Formula & System & Functional & Remark & Result \\
\hline
an N vacancy near the interface of SiO2 on the polar faces of GaN & 5.9 Å into the GaN from interface 2, the N face, (000-1), of GaN against SiO2, at a site bonded to 4 Ga & HISS & one site in one model; a metastable level in HSE06; the same calculation in HSE06 missed its lab check & ε(+2/+1) − E_VBM, GaN 0.83 eV \\
O interstitial near where Al2O3 meets the (0001) face of GaN & 5.9 Å into the GaN from interface 1, the Ga face, (0001), of GaN against Al2O3, bonded to 4 Ga at charge +2, bonded to 3 Ga + 1 N at charge 0 & HISS & one site in one model; includes a wider rearrangement of the stack; the defect moves or rebonds away from this site; the same calculation in HSE06 missed its lab check & ε(+2/+1) − E_VBM, GaN 1.89 eV; ε(+1/0) − E_VBM, GaN 1.93 eV \\
near-interfacial nitrogen vacancy in the Al2SiO5/GaN(0001) system & 1.5 Å into the GaN from interface 1, the Ga face, (0001), of GaN against Al2SiO5 & TASK & one site in one model; a metastable level in HSE06; the same calculation in HSE06 missed its lab check & ε(0/-1) − E_VBM, GaN 2.28 eV \\
interstitial H near the Si3N4/GaN interfaces on both polar faces & 2.7 Å into the amorphous Si3N4 from interface 1, the Ga face, (0001), of GaN against Si3N4, bonded to 1 N at charge +2, bonded to 1 Si at charge -1 & TASK & one site in one model; the defect moves or rebonds away from this site; its depth differs with its charge; the same calculation in HSE06 missed its lab check & ε(+1/-1) − E_VBM, GaN 2.43 eV \\
single aluminum vacancy near the interface of fully strained Al0.25Ga0.75N on (0001)-oriented GaN & 1.6 Å into the Al0.25Ga0.75N from interface 1, the Ga face, (0001), of GaN against Al0.25Ga0.75N, at a site bonded to 4 N & r2SCAN & one site in one model; one charge is only metastable; the defect moves or rebonds away from this site; a broken-symmetry spin state; the same calculation in HSE06 missed its lab check & ε(+2/+1) − E_VBM, GaN -0.01 eV \\
V_N–O pair near the HfO2/GaN(0001) heterointerface & 1.5 Å into the GaN from interface 1, the Ga face, (0001), of GaN against HfO2 & HISS & one site in one model; a metastable level in HSE06; the same calculation in HSE06 missed its lab check & ε(+1/0) − E_VBM, GaN 3.89 eV \\